DFT (r2SCAN) predicts that an O atom (bonded to 1 In and 3 Zn at 1.95 to 2.19 Å) in amorphous In-Zn-O with In:Zn = 1:5 (quenched sample no. 2, free of defects) (remark: such values missed their lab check; a learned potential made the glass) has a quadrupole coupling C_Q of ¹⁷O of -2.50 MHz and a field-gradient asymmetry η of 0.86.